DFT results

formula & system & functional & remark & ¹⁷O C_Q [MHz] \\
\hline
amorphous InGaZnO$_4$ cooled from the melt at 3 K/ps & O atom (bonded to 1 In, 1 Ga and 2 Zn; 3.04 Å from the defect) at an O vacancy holding two H (charge 0; as two H on metals; the missing O was bonded to 2 In and 1 Zn; nearest metals In at 2.0 Å, In at 2.1 Å, Zn at 2.2 Å, Ga at 2.9 Å and Zn at 3.3 Å) & HSE06 on r²SCAN geometries & such values missed their lab check; a learned potential made the glass & 3.05 \\